Simulation summary

Within DFT (PBEsol), a film with its surfaces parallel to the (0001) planes of Co (thickness ≈ 8 Å, Cu substituted for the outermost Co) is found to have a density of electronic states g(E) within roughly 0.2 eV on either side of the Fermi level of 0.542 states/eV per atom, a DOS spin polarization near E_F of -34.42 % and a largest atomic spin magnetic moment of 1.569 Bohr magnetons.